Simulation summary

* bare tungsten(110) versus amorphous SiO2, OH coverage 4.1 nm⁻², initial uptake of bis(2,4-dimethylpentadienyl)ruthenium with no inhibitor, precursor partial pressure 10 Pa: transition-state theory on r²SCAN+rVV10 (no better than guessing on published processes) (remark: this method missed its lab check on sticking probabilities; first steps on ideal surfaces, not a film's selectivity; one patch of a glass that a learned potential made; the slab has a lower form; this approach missed its lab check on selectivity; uptake on SiO2 is rough; uptake on W(110) may be too high) log10 of the uptake rate on W(110) over that on SiO2 (150 °C) 9.6, log10 of the uptake rate on W(110) over that on SiO2 (250 °C) 7.8, log10 of the uptake rate on W(110) over that on SiO2 (350 °C) 7.3